{"formula": "quartz (silicon(IV) oxide)", "sg": "P3_221", "case": "arsenic-vacancy pair (AsSi–VSi), charge 0, spin 1/2, about C1 symmetry, nucleus: Si with 4 O at 1.60 to 1.62 Å, 3.6 Å from the atom with the most spin", "xc": "DD-PBE0 on HSE06 geometries", "Voronoi atomic spin population ρ [electrons]": 0.000}
{"formula": "diamond cubic elemental silicon", "case": "vacancy-fluorine pair (V_Si–F_i), charge 0, spin 1/2, about Cs symmetry, nucleus: Si with 4 Si at 2.35 to 2.36 Å, 3.72 Å from the atom with the most spin", "xc": "DD-PBE0 on HSE06 geometries", "Voronoi atomic spin population ρ [electrons]": 0.040}
{"formula": "4H-SiC", "sg": "P63mc", "case": "interstitial B, 4H polytype, charge +2, spin 1/2, about C3v symmetry, nucleus: Si with 4 C at 1.87 to 1.94 Å, 2.46 Å from the atom with the most spin, mean of 3 alike", "xc": "PBEsol on HSE06 geometries", "Voronoi atomic spin population ρ [electrons]": 0.045}
{"formula": "β-trisilicon tetranitride", "case": "interstitial tantalum (Ta_i), charge +2, spin 3/2, about S6 symmetry, nucleus: Si with 4 N at 1.70 to 1.78 Å, 2.85 Å from the atom with the most spin, mean of 6 alike", "xc": "DD-PBE0 on HSE06 geometries", "Voronoi atomic spin population ρ [electrons]": 0.028}
{"formula": "monoclinic hafnium dioxide", "sg": "P2_1/c", "case": "interstitial boron (B_i), charge +2, spin 1/2, about C1 symmetry, nucleus: Hf with 7 O at 2.05 to 2.27 Å, 2.91 Å from the atom with the most spin", "xc": "HSE06", "remark": "this charge is never the stable one", "Voronoi atomic spin population ρ [electrons]": 0.097, "net s-electron spin within the atom's projector augmented-wave sphere [electrons]": 0.001, "atomic p spin population ρp (PAW sphere) [electrons]": 0.003, "d-projected spin magnetization within the atom's PAW sphere [electrons]": 0.066}
{"formula": "indium gallium zinc oxide", "sg": "P2/m", "case": "magnesium-fluorine pair (Mg_Zn–F_i), Ga and Zn ordered in rows, charge 0, spin 1/2, about C1 symmetry, nucleus: F with 1 Ga at 1.85 Å and 1 Mg at 1.88 Å, part of the defect, 2.26 Å from the atom with the most spin", "xc": "r²SCAN on HSE06 geometries", "remark": "a lower, rearranged state exists", "Voronoi atomic spin population ρ [electrons]": 0.035}